DFT results

According to DFT-r2SCAN, Nb2Co3Cu in R-3m (ε_biax = +2% in the (10-10) plane) has a density of states within about 0.2 eV of the Fermi level of 1.308 states/eV per atom, an energy relative to the unstrained cell of 13.40 meV/atom and a mean in-plane stress, positive in tension of 8.227 GPa.

According to PET-OMat-S (machine-learned potential), TiMnIrPd in P4_2/mmc has a shear modulus (Hill average) of 81.40 GPa, a Young's modulus (Hill average) of 207.1 GPa, an elastic constant C11 of 212.8 GPa, an elastic constant C12 of 88.41 GPa, an elastic constant C13 of 128.8 GPa and an elastic constant C33 of 278.6 GPa.

According to DFT-r2SCAN, TiW3S6Se2 in R-3m has a formation energy of -0.7 eV per atom.

At the DFT-r2SCAN level, orthorhombic uranium metal shows a lattice constant a of 2.762 Å, a lattice constant b of 5.865 Å, a lattice constant c of 4.837 Å, a density of 20.18 g/cm³ and a mean distance to the nearest neighbour of 2.665 Å. Experimentally, U (Cmcm) has a = 2.86 Å (α, oC4, on the paper's own axes) and a density of 19.1 g/cm³ (α (orthorhombic), 293 K).

According to PBEsol+D4, KRb3Li4Te4 in P-1 has a bulk modulus of 21 GPa.

According to DFT (LDA), LiNbIrAl in P4/nmm has a density of states within about 0.4 eV of the Fermi level of 0.444 states/eV per atom.

According to v2-sregTM, Fe2Ir in C2/m has a net magnetic moment of 1.7 μB per atom.

According to DFT (LDA), Zr3AlN in Cmcm (+1.5% axial strain in the [001] direction) has a density of states within about 0.2 eV of the Fermi level of 0.641 states/eV per atom.

According to PET-OMat-S (machine-learned potential), Sn4S3Te in C2/c has a lowest optical phonon at the zone centre (negative if imaginary) of -70.35 cm⁻¹.

At the vdW-DF3-opt1 level, Ta3WTi2C6 in P-3m1 (uniaxially strained by +1% along [11-20], zero transverse strain) shows a theoretical band gap of 0.0 eV.

At the GW (G₀W₀@r²SCAN) level, Mg4Zn4Se7Te in P3m1 shows a theoretical smallest direct gap of 2.256 eV.

According to r²SCAN+D3(BJ), Sb2Sc2Se3Te3 in R3m (ε_biax = -1.5% in the (0001) plane) has a theoretical smallest direct gap of 0.870 eV.

According to DFT-r2SCAN, discandium carbide in P-3m1 (under an applied pressure of 4 GPa) has a lattice constant a of 3.286 Å, a lattice constant c of 5.552 Å, a density of 3.261 g/cm³, a mean distance to the nearest neighbour of 2.263 Å, a shortest distance from C to its first shell of neighbours of 2.263 Å and a longest distance from C to its first shell of neighbours of 2.263 Å.

According to DFT-HSE06, MgCdS2 in P4/mmm (under an applied pressure of 12 GPa) has a theoretical smallest direct gap of 2.910 eV.

According to DFT-r2SCAN, MgBe3Ge4P8 in C2 has a mean electron effective mass of 0.55 electron masses.

According to SCAN+rVV10, Mg2HfAu2Ga2 in R-3m has a density of states within about 0.2 eV of the Fermi level of 0.342 states/eV per atom.

At the DFT-PBEsol level, La2Zn3Cd5 in C2 shows a density of states within about 0.2 eV of the Fermi level of 0.553 states/eV per atom.

According to DFT-HSE06, plutonium trihydride in P6_3/mmc has a largest spin moment on one atom of 4.059 μB.

At the DFT-PBEsol level, Ba2Ir4In3Ga in P-4m2 shows a density of 10.87 g/cm³, a mean distance to the nearest neighbour of 2.796 Å, a lattice constant a of 4.569 Å, a lattice constant c of 10.67 Å and a mean distance from the Ir site to its first shell of neighbours of 2.645 Å.

According to DFT-PBEsol, Ga3Al2P2Sb3 in I-4m2 (remark: doubtful: the gap is so narrow that the bands may be inverted) has a mean electron effective mass of 0.05 electron masses.

According to DFT-HSE06, Ta2MoO8 in Cmm2 has an onset of strong absorption (10 per μm) of 3.721 eV, a reflectance at 589 nm of 16.72 %, a refractive index at 589 nm of 2.383, an extinction coefficient at 589 nm of 0.000, a refractive index at 193 nm of 2.099 and an extinction coefficient at 193 nm of 1.197.

According to DFT-r2SCAN, Mg2In3MnS8 in R-3m (at 1 GPa) has a lattice constant a of 7.550 Å, a lattice constant c of 18.24 Å, a density of 3.898 g/cm³, a mean distance to the nearest neighbour of 2.476 Å, a shortest distance from S to its first shell of neighbours of 2.423 Å and a longest distance from S to its first shell of neighbours of 2.614 Å.

According to DFT-r2SCAN, BeZnPb2As4 in Fmm2 has a lattice constant a of 8.340 Å, a lattice constant b of 8.346 Å, a lattice constant c of 11.53 Å, a density of 6.528 g/cm³ and a mean distance to the nearest neighbour of 2.418 Å.

According to PET-OMat-S (machine-learned potential), Ta3Mo5 in Imm2 (ε_biax = +1% in the (100) plane) has a volume of 17 Å³ per atom.